Simulation summary

CoNi9Cu2 [P4/mmm]
functional: r2SCAN
avg. Bader vol. (Co): 10.2 Å³
avg. Bader vol. (Ni): 10.7 Å³
avg. Bader vol. (Cu): 10.5 Å³

Ga<sub>2</sub>S<sub>4</sub>Sn [Cccm]
functional: r2SCAN
avg. Bader vol. (Sn): 23.3 Å³
avg. Bader vol. (Ga): 12.0 Å³
avg. Bader vol. (S): 27.7 Å³